the In_2 cluster on α-cristobalite SiO2(101) (2.4 OSiMe3/nm², 2.4 OH/nm²) (putative global minimum, unreacted with the surface) was studied in PBEsol (remark: the same calculation in r2SCAN+rVV10 missed its lab check; an atom lies within the surface; includes the cost of raising sunken adatoms to the surface), where its per-atom dissociation energy of the supported cluster into isolated adatoms equals 0.36 eV and its E_detach (one atom to an isolated adatom) equals 0.72 eV.

4-atom Bi cluster on the clean buckled-dimer Ge(100)-p(2×2) surface (putative global minimum, unreacted with the surface) was studied in PBEsol (remark: the same calculation in r2SCAN+rVV10 missed its lab check; may include a change of the surface itself), where its per-atom dissociation energy of the supported cluster into isolated adatoms equals 0.58 eV and its E_detach (one atom to an isolated adatom) equals 1.08 eV.

Within rev-vdW-DF2, a 4-atom Zn cluster on bare rutile TiO2(110) (lowest form found, unreacted with the surface) (remark: the same calculation in r2SCAN+rVV10 missed its lab check; depends on the slab's thickness; the flat form isn't level) is found to have a per-atom dissociation energy of the supported cluster into isolated adatoms of 0.39 eV, an E_detach (one atom to an isolated adatom) of 0.33 eV, an E/atom above the bulk metal of 0.42 eV, an E_b/n relative to isolated gas-phase atoms (positive = bound) of 0.68 eV and a splitting energy into 2-atom + 2-atom adsorbed clusters of 0.82 eV.

Within PBEsol, a 3-atom Zn cluster on monolayer WS2 (lowest form found, unreacted with the surface) (remark: the same calculation in r2SCAN+rVV10 missed its lab check) is found to have a per-atom dissociation energy of the supported cluster into isolated adatoms of 0.29 eV, an E_detach (one atom to an isolated adatom) of 0.61 eV, an E/atom above the bulk metal of 1.18 eV and an E_b/n relative to isolated gas-phase atoms (positive = bound) of 0.40 eV.